Computed values

| crystal | method | remark | result |
|---|---|---|---|
| reaction AlCpCl* → AlCl* + (Cp)* on Al/Cu-terminated η2-CuAl(001) (axes b < c < a) | harmonic transition-state theory on rev-vdW-DF2 | this method missed its lab check on barriers | log10 k_fwd (s⁻¹) at 200 °C 8.9; log10 k_fwd (s⁻¹) at 300 °C 9.4; log10 k_fwd (s⁻¹) at 400 °C 9.8; log10 of the reverse rate coefficient in s⁻¹ per surface site at 300 °C, for unit coverages of the reacting species 7.1 |
| gas-phase ion-pair formation e⁻ + MgCp(OtBu) → MgCp⁺ + OtBu⁻ + e⁻ | ωB97M-V//ωB97X-D3(BJ) | not checked against measurements | thermochemical threshold at 0 K 8.87 eV |